[r2SCAN ΔSCF on r2SCAN+rVV10 geometries] pristine bixbyite-type In2O3(111), F atom (in ClF; bonded to Cl) of reacted ClF3 (split into ClF2 (on In and O) and F (on In)), adsorbate coverage of 0.56 per nm² (remark: not checked against measurements; other products may be lower): ΔEIS(F 1s) relative to F bonded to Cl in gaseous ClF3, averaged over 3 such F atoms = -0.55 eV
[r2SCAN ΔSCF on r2SCAN+rVV10 geometries] bare GaN(10-10), F atom (in F3S; bonded to S; F-S 1.56 Å; one of 2 alike) of reacted SF6 (split into F3S (on N), F (on N) and 2 × F (on Ga)), coverage 1.01 per nm² (remark: not checked against measurements; other products may be lower): initial-state term of ΔEB(F 1s) relative to F attached to S in SF6 gas = -0.27 eV